Computed values

Calculations on a surface Zn atom (bonded to 2 F and O, and to 2 F of the adsorbate; 2.6 Å below the adsorbate-free surface's top heavy atom) beside reacted MoF6 (split into F5MoO (with O from the slab, on Zn) and F (on Zn)) on fluorinated hexagonal (wurtzite) ZnO(101̄0) with a surface F density of 11.9 nm⁻² (θ = 0.75 nm⁻²) with PBEsol ΔSCF on r²SCAN+rVV10 geometries (remark: its lab check passed, but had no case like this; the surface is metastable, as it has a lower form; its calibration, in a metal, may not carry over; other products may be lower) yield a binding energy E_b of the zinc 2p3/2 level with respect to the vacuum level of the surface without adsorbates (calibrated to one measured line) of 1028.54 eV.